amorphous In-Zn oxide (In:Zn = 1:5), Zn atom (neighbours O at 1.93, 1.95 and 2.02 Å; H at 1.75 Å; nearest metal Zn at 2.67 Å; 1.75 Å from the defect) at an O vacancy with one H 3.3 Å away (charge 0; as H on metal; the missing O was bonded to 4 Zn; the metals nearest to the vacant site are In at 1.8 Å, Zn at 2.0 Å, Zn at 2.1 Å, In at 2.5 Å and Zn at 3.4 Å) by DFT-r2SCAN (remark: not checked against measurements; a learned potential made the glass; it may ionize in a larger cell; the isotropic part lacks core polarization; this form is never the stable one in HSE06) -> isotropic ⁶⁷Zn hyperfine coupling constant -10.6 MHz, ⁶⁷Zn hyperfine principal value (smallest in magnitude) -8.1 MHz, intermediate-magnitude principal component of the zinc-67 hyperfine interaction -11.3 MHz, principal value of A(⁶⁷Zn) with the largest magnitude -12.6 MHz
amorphous oxide of Ga and Zn in the atomic ratio 1:2, Zn atom (neighbours O at 2.00, 2.00, 2.02, 2.13 and 2.23 Å; nearest metal Ga at 2.99 Å; 4.88 Å from the defect) at an O vacancy holding one H (charge 0; as H on metal; the missing O was bonded to 1 Ga and 2 Zn; nearest metals Zn at 1.7 Å, Ga at 1.9 Å, Zn at 2.3 Å, Zn at 3.2 Å and Zn at 3.4 Å) by DFT-r2SCAN (remark: not checked against measurements; a learned potential made the glass; it may ionize in a larger cell; the isotropic part lacks core polarization; this form is never the stable one in HSE06) -> isotropic ⁶⁷Zn hyperfine coupling constant 18.3 MHz, ⁶⁷Zn hyperfine principal value (smallest in magnitude) 17.4 MHz, intermediate-magnitude principal component of the zinc-67 hyperfine interaction 17.7 MHz, principal value of A(⁶⁷Zn) with the largest magnitude 19.8 MHz
amorphous oxide of Ga and Zn in the atomic ratio 1:5, Zn atom (neighbours O at 1.94, 1.96, 2.00 and 2.09 Å; nearest metal Ga at 2.86 Å; 4.67 Å from the defect) at an O vacancy with one H 2.4 Å away (charge 0; as H on metal; the missing O was bonded to 1 Ga and 3 Zn; the metals nearest to the vacant site are Ga at 1.7 Å, Zn at 2.1 Å, Zn at 2.1 Å, Zn at 2.5 Å and Ga at 3.2 Å) by LAK on r²SCAN geometries (remark: not checked against measurements; a learned potential made the glass; the isotropic part lacks core polarization; this form is never the stable one in HSE06) -> isotropic ⁶⁷Zn hyperfine coupling constant 5.1 MHz, ⁶⁷Zn hyperfine principal value (smallest in magnitude) 4.6 MHz, intermediate-magnitude principal component of the zinc-67 hyperfine interaction 4.8 MHz, principal value of A(⁶⁷Zn) with the largest magnitude 6.0 MHz